Calculated properties

Task: estimate the r2SCAN+rVV10 result for wurtzite AlN with Ca on 16.7% of the cation sites and Hf on 16.7% of the cation sites ((0001) film at +2% biaxial strain, one quasi-random Al32Ca8Hf8N48 cell, uniform polarization reversal through the layered hexagonal structure).
Answer: mean displacement of the anion sublattice relative to the cation sublattice 0.999 Å and average effective charge carried by an anion during switching -3.10 e

Task: estimate the r2SCAN+rVV10 result for wurtzite AlN co-doped with Mg (8.33% of cation sites) and Hf (8.33% of cation sites) ((0001) film, +3% biaxial strain, Al<sub>40</sub>Mg<sub>4</sub>Hf<sub>4</sub>N<sub>48</sub> SQS cell, homogeneous polarization switching via the h-BN-like structure).
Answer: mean displacement of the anion sublattice relative to the cation sublattice 0.982 Å and average effective charge carried by an anion during switching -3.06 e

Task: estimate the r2SCAN+rVV10 result for vacancy-compensated Tb-doped Pca2₁ Hf<sub>0.5</sub>Zr<sub>0.5</sub>O<sub>2</sub>, Tb on 6.25% of cation sites and vacancies on 1.56% of O sites (no applied stress, Hf<sub>15</sub>Zr<sub>15</sub>Tb<sub>2</sub>O<sub>63</sub> quasirandom supercell (one configuration), homogeneous reversal via polar-spacer layer interchange).
Answer: mean displacement of the anion sublattice relative to the cation sublattice 0.534 Å and average effective charge carried by an anion during switching -1.96 e

Task: estimate the r2SCAN+rVV10 result for wurtzite Al0.75Sc0.25N with Zn on 4.17% of the cation sites and Zr on 4.17% of the cation sites (stress-free, one quasi-random Al32Sc12Zr2Zn2N48 cell, uniform polarization reversal through the layered hexagonal structure).
Answer: mean displacement of the anion sublattice relative to the cation sublattice 1.074 Å and average effective charge carried by an anion during switching -3.01 e

Q: What does r2SCAN+rVV10 give for polar orthorhombic (Pca21) Hf0.5Zr0.5O2 with La on 6.25% of the cation sites and Cl on 3.12% of the anion sites (stress-free, one quasi-random Hf15Zr15La2O62Cl2 cell, uniform polarization reversal through the tetragonal structure) (remark: the tetragonal structure is distorted)?
A: The mean displacement of the anion sublattice relative to the cation sublattice is 0.610 Å and the average effective charge carried by an anion during switching is -1.85 e.

Task: estimate the r2SCAN+rVV10 result for tin-doped HfO<sub>2</sub> in the polar Pca2_1 phase, Sn on 6.25% of cation sites ((001)-oriented film at -2% epitaxial strain, biaxial, one Hf<sub>30</sub>Sn<sub>2</sub>O<sub>64</sub> special quasirandom structure, uniform switching through the t-phase).
Answer: mean displacement of the anion sublattice relative to the cation sublattice 0.594 Å and average effective charge carried by an anion during switching -2.01 e

Task: estimate the r2SCAN+rVV10 result for vacancy-compensated In-doped Pca2₁ HfO<sub>2</sub>, In on 6.25% of cation sites and vacancies on 1.56% of O sites ((111)-oriented film at 0% epitaxial strain, biaxial, one Hf<sub>30</sub>In<sub>2</sub>O<sub>63</sub> special quasirandom structure, uniform switching through the Pbcm phase, oxygen ions passing through the cation planes).
Answer: mean displacement of the anion sublattice relative to the cation sublattice 0.706 Å and average effective charge carried by an anion during switching -2.04 e

Task: estimate the r2SCAN+rVV10 result for Hf<sub>0.5</sub>Zr<sub>0.5</sub>O<sub>2</sub>:(Y,Ta) in the polar Pca2₁ phase, on 6.25% and 6.25% of cation sites respectively (uniform switching with polar-spacer interchange, (001) film, ε<sub>biax</sub> = -2%, one quasirandom Hf<sub>14</sub>Zr<sub>14</sub>Y<sub>2</sub>Ta<sub>2</sub>O<sub>64</sub> cell).
Answer: mean displacement of the anion sublattice relative to the cation sublattice 0.599 Å and average effective charge carried by an anion during switching -2.04 e

Task: estimate the r2SCAN+rVV10 result for vacancy-compensated Lu-doped Pca2₁ HfO<sub>2</sub>, Lu on 6.25% of cation sites and vacancies on 1.56% of O sites ((001)-oriented film at 0% epitaxial strain, biaxial, one Hf<sub>30</sub>Lu<sub>2</sub>O<sub>63</sub> special quasirandom structure, uniform switching through the t-phase).
Answer: mean displacement of the anion sublattice relative to the cation sublattice 0.541 Å and average effective charge carried by an anion during switching -1.95 e

Task: estimate the r2SCAN+rVV10 result for wurtzite AlN with Mg on 8.33% of the cation sites and Zr on 8.33% of the cation sites ((0001) film at +2% biaxial strain, one quasi-random Al40Mg4Zr4N48 cell, uniform polarization reversal through the layered hexagonal structure).
Answer: mean displacement of the anion sublattice relative to the cation sublattice 1.036 Å and average effective charge carried by an anion during switching -3.03 e

Task: estimate the r2SCAN+rVV10 result for wurtzite AlN co-doped with Sr (12.5% of cation sites) and Ge (12.5% of cation sites) (zero pressure, single Al<sub>36</sub>Sr<sub>6</sub>Ge<sub>6</sub>N<sub>48</sub> SQS realization, uniform (no nucleation or domain walls) switching through the layered hexagonal structure).
Answer: mean displacement of the anion sublattice relative to the cation sublattice 1.219 Å and average effective charge carried by an anion during switching -2.99 e

Task: estimate the r2SCAN+rVV10 result for vacancy-compensated Gd-doped Pca2₁ HfO<sub>2</sub>, Gd on 6.25% of cation sites and vacancies on 1.56% of O sites ((001)-oriented film at -2% epitaxial strain, biaxial, one Hf<sub>30</sub>Gd<sub>2</sub>O<sub>63</sub> special quasirandom structure, uniform switching through the t-phase).
Answer: mean displacement of the anion sublattice relative to the cation sublattice 0.558 Å and average effective charge carried by an anion during switching -2.02 e